When pseudomorphic Ta on Ir(100) (2 monolayers) is calculated with r²SCAN+rVV10, the electronic work function (EWF) is 5.13 eV, the d_min(first layer–Ir_sub) is 2.83 Å, the q_Bader per atom (first layer) is 0.71 e, the layer-resolved Hirshfeld spin moment per atom of the top layer, absolute value is 0.00 μB and the top-layer d-band centroid relative to the Fermi energy is 1.15 eV.

We ran r²SCAN+rVV10 on AlEt3 adsorbed on bare TiN(100) (not dissociated, surface concentration 0.86E14 cm-2) and found that its shortest C_ads–Ti_surf bond distance is 2.59 Å, its shortest Al_ads–N_surf bond distance is 1.94 Å and its largest change in Al–C bond distance upon adsorption is 0.099 Å.